a-InGaZnO₄ at a low density of 4.75 g/cm³, O atom (neighbours Zn at 1.88 Å (which has 3 O), Zn at 1.92 Å (4 O), In at 2.08 Å (6 O); 2.48 Å from the defect) with the most spin in its sphere at interstitial H (charge 0; as H on metal; nearest metals Zn at 1.6 Å, In at 2.1 Å, Zn at 3.2 Å, In at 3.5 Å and Ga at 3.6 Å) | HSE06 on r2SCAN geometries (remark: a learned potential made the glass; the structure isn't a minimum in HSE06; this form is never the stable one in HSE06) | ¹⁷O isotropic hyperfine coupling constant: -33.0 MHz | smallest-magnitude ¹⁷O A-tensor principal component: 2.0 MHz | principal ¹⁷O hyperfine coupling constant of intermediate magnitude: 3.0 MHz | largest-magnitude principal component of the oxygen-17 hyperfine interaction: -104 MHz